## TiAl(11-20) slab [No. 187], 4.3 Å slab
DFT-PBE results
remark: doubtful: it includes the strain energy of another functional's geometry
E_surf: 1.53 J m⁻²

## Li₂RuSb₂ [No. 63]
DFT (LDA) results
density of states within about 0.4 eV of the Fermi energy: 0.491 states/eV per atom

## 4H-SnS2 [P63mc], sheet, 5 layers
DFT (LDA) results
remark: doubtful
electron affinity: 5.59 eV
observed: SnS2 (P-3m1): electron affinity = 4.2 eV

## Li4Ge4TaNb3O20 [Pm]
DFT-PBEsol results
remark: doubtful: it includes the strain energy of another functional's geometry
E_form: -2.32 eV per atom

## GeSb2Te4 [R3m], neutral Sb vacancy (site 2 of 2), 28-atom cell, from the pure elements
DFT (LDA) results
remark: doubtful: it includes the strain energy of another functional's geometry
E_form: 1.35 eV

## GaAl₂P₃ [No. 21], V_Al⁰ defect (site 3 of 3), supercell size: 24 atoms, reference: pure elements
SCAN results
remark: doubtful: it includes the strain energy of another functional's geometry
E_form: 5.30 eV

## Cs₂FI [No. 127]
PBE+D4 results
mean high-frequency relative permittivity: 2.830
isotropically averaged refractive index n(λ → ∞): 1.682
refractive index difference n_e − n_o: 0.069

## ZrTiSi2 [Pmn21], (100) surface, 7.4 Å film
DFT-PBE results
remark: doubtful: it includes the strain energy of another functional's geometry
E_surf: 1.84 J m⁻²

## SiGe₅N₈ [No. 6], O_N defect (site 5 of 8), 6.25% O-doped
rev-vdW-DF2 results
computed largest spacing between adjacent energy levels near the Fermi level: 1.894 eV
computed HOMO-LUMO gap: 0.000 eV

## rock-salt SnSe [No. 225], Se_Sn⁰ defect, supercell of 32 atoms, under selenium-rich conditions
DFT (LDA) results
remark: doubtful
E_form: 0.80 eV

## InN(110) slab [No. 216], 5.4 Å slab
hybrid DFT (HSE06) results
E_vac − E_VBM: 5.81 eV

## TiPtSiGe(010) slab [No. 26], 6.5 Å slab
DFT (r2SCAN) results
work function φ: 4.80 eV

## YTeF(11-20) slab [No. 166], 4.1 Å slab
DFT-PBEsol results
electron affinity: 3.84 eV

## Mg₂GeSiN₄ [No. 4], V_Mg⁰ defect (site 1 of 2), 32 atoms per supercell
PBEsol+D3(BJ) results
net spin magnetisation per cell: 2 μB
max. atomic spin moment m_s: 0.445 μB

## Si₅GeN₈ [No. 6], V_N⁰ defect (site 5 of 8), 28 atoms per supercell
DFT (LDA) results
remark: doubtful
net spin magnetisation per cell: 0.167 μB
max. atomic spin moment m_s: 0.056 μB

## GaAlN₂ [No. 8], Ga_Al⁰ defect (site 2 of 3), supercell size: 36 atoms, reference: pure elements
DFT-PBEsol results
E_form: 1.78 eV